{"formula": "Sr2InRh3Sn4", "sg": "P-4m2", "xc": "r2SCAN", "density of states within about 0.4 eV of the Fermi level [states/eV per atom]": 0.573}
{"formula": "T′-lanthanum copper oxide", "sg": "I4/mmm", "xc": "vdW-DF-C09", "density of states within about 0.4 eV of the Fermi level [states/eV per atom]": 0.325}
{"formula": "Zr2TiSe3Te3", "sg": "Cm", "case": "Bi substituting for Se (next to 3 Zr), 1 in 9", "xc": "r2SCAN", "density of states within about 0.4 eV of the Fermi level [states/eV per atom]": 0.314}
{"formula": "L12 TiPd3", "sg": "Pm-3m", "case": "W_Ti defect, 1 of 8 replaced", "xc": "r2SCAN", "density of states within about 0.4 eV of the Fermi level [states/eV per atom]": 0.986}
{"formula": "Nb4VRu", "sg": "P4/mmm", "case": "Pt_Ru defect, 1 of 4 replaced", "xc": "HSE06", "density of states within about 0.4 eV of the Fermi level [states/eV per atom]": 0.714}
{"formula": "Ta16AgAu", "sg": "C2/m", "xc": "r2SCAN", "density of states within about 0.4 eV of the Fermi level [states/eV per atom]": 0.815, "energy of mixing from Ta8Au and Ta8Ag in the I4/mmm structure [meV/atom]": -1.743}
{"formula": "ScPd14Zn", "sg": "P4/mmm", "case": "Au substituting for Pd (site 2 of 5), 3.57% Au", "xc": "r2SCAN", "density of states within about 0.4 eV of the Fermi level [states/eV per atom]": 0.984}
{"formula": "Au3Cu7Ga4", "sg": "P-1", "xc": "PBEsol", "density of states within about 0.4 eV of the Fermi level [states/eV per atom]": 0.298}
{"formula": "NbFe4Pd", "sg": "F-43m", "xc": "PBEsol", "density of states within about 0.4 eV of the Fermi level [states/eV per atom]": 0.995, "spin polarisation near the Fermi level [%]": -10.25, "largest spin moment on one atom [μB]": 1.683}
{"formula": "W3Mo5", "sg": "Im-3m", "case": "Pb substituting for Mo (next to 8 Mo), 1 in 20", "xc": "rev-vdW-DF2", "density of states within about 0.4 eV of the Fermi level [states/eV per atom]": 0.559}
{"formula": "Pt9In2Bi", "sg": "P4/mmm", "xc": "r2SCAN+SOC", "density of states within about 0.4 eV of the Fermi level [states/eV per atom]": 0.455}
{"formula": "PdNi5PtGe4", "sg": "P3m1", "case": "Al_Ge defect (8-fold site), 1 of 12 replaced", "xc": "r2SCAN+SOC", "density of states within about 0.4 eV of the Fermi level [states/eV per atom]": 0.530}
{"formula": "Zr2V3Pt", "sg": "P6_3/mmc", "xc": "r2SCAN", "density of states within about 0.4 eV of the Fermi level [states/eV per atom]": 0.918}
{"formula": "Ta4VN5", "sg": "P-6m2", "xc": "r2SCAN", "density of states within about 0.4 eV of the Fermi level [states/eV per atom]": 0.074}
{"formula": "L21 TiCo2Al", "case": "Ta_Co defect, with 25% tantalum", "xc": "LDA", "density of states within about 0.4 eV of the Fermi level [states/eV per atom]": 0.938, "net spin moment of the cell [μB]": 0.000, "largest spin moment on one atom [μB]": 0.000}
{"formula": "YGeS", "sg": "I4/mmm", "case": "In_Ge defect, 1 of 10 replaced", "xc": "PBEsol", "density of states within about 0.4 eV of the Fermi level [states/eV per atom]": 0.374}
{"formula": "Sn2Mo2S7Te", "sg": "Cm", "case": "N_S defect (site 4 of 5), 1 of 28 replaced", "xc": "PBEsol", "density of states within about 0.4 eV of the Fermi level [states/eV per atom]": 0.400}
{"formula": "Pt2Bi3Te", "sg": "P-3", "case": "Se substituting for Te, 1 in 6", "xc": "AM05", "density of states within about 0.4 eV of the Fermi level [states/eV per atom]": 0.457}
{"formula": "fluorite-type PtSn2", "sg": "Fm-3m", "case": "Ti_Sn defect, 1 of 16 replaced", "xc": "PBEsol", "density of states within about 0.4 eV of the Fermi level [states/eV per atom]": 0.386}
{"formula": "NiSnSb", "sg": "R-3m", "case": "Bi substituting for Sb, 1 in 8", "xc": "LDA", "density of states within about 0.4 eV of the Fermi level [states/eV per atom]": 0.511}
{"formula": "Fe5Ge3", "sg": "P6_3/mcm", "xc": "PBEsol", "density of states within about 0.4 eV of the Fermi level [states/eV per atom]": 0.946, "spin polarisation near the Fermi level [%]": -56.63, "largest spin moment on one atom [μB]": 2.028, "experimental value": "Fe5Ge3 (B8_2, P63/mmc): ordered moment 2.4 μB (for Fe, 0 K, 2c site)"}
{"formula": "ScNiAl", "sg": "P31m", "xc": "LDA", "density of states within about 0.4 eV of the Fermi level [states/eV per atom]": 0.715}
{"formula": "YZn12", "sg": "C2/m", "xc": "PBEsol", "density of states within about 0.4 eV of the Fermi level [states/eV per atom]": 0.216}
{"formula": "Sr2NiCu3Si2", "sg": "P3m1", "case": "neutral Si_Cu defect (site 1 of 3), 32-site supercell", "xc": "HSE12", "density of states within about 0.4 eV of the Fermi level [states/eV per atom]": 0.288}
{"formula": "ZrPS", "sg": "C2/m", "case": "neutral S vacancy, 30-atom cell", "xc": "LDA", "density of states within about 0.4 eV of the Fermi level [states/eV per atom]": 0.225}
{"formula": "1T-NbS2", "sg": "P-3m1", "xc": "GFN1-xTB (tight binding)", "density of states within about 0.4 eV of the Fermi level [states/eV per atom]": 0.935}
{"formula": "Ta4V5WC5", "sg": "P3m1", "case": "B_C defect (site 1 of 5), with 5% boron", "xc": "HSEsol", "density of states within about 0.4 eV of the Fermi level [states/eV per atom]": 0.292}
{"formula": "Ca4RhPd3", "sg": "P4/mmm", "case": "neutral Pd_Rh defect, 32-site supercell", "xc": "r2SCAN", "density of states within about 0.4 eV of the Fermi level [states/eV per atom]": 0.375}
{"formula": "Mo2CrRuN4", "sg": "P3m1", "xc": "LDA", "density of states within about 0.4 eV of the Fermi level [states/eV per atom]": 0.639}
{"formula": "SnPt3Se8", "sg": "P-3m1", "case": "Nb_Pt defect (site 1 of 2), 1 of 9 replaced", "xc": "HISS", "density of states within about 0.4 eV of the Fermi level [states/eV per atom]": 0.108}
{"formula": "SrCa4Au2", "sg": "P2_1/m", "xc": "LDA", "density of states within about 0.4 eV of the Fermi level [states/eV per atom]": 0.854}
{"formula": "Ti6RuAlC4", "sg": "P-6m2", "case": "neutral V_C defect (site 2 of 2), 48-site supercell", "xc": "r2SCAN", "density of states within about 0.4 eV of the Fermi level [states/eV per atom]": 0.406}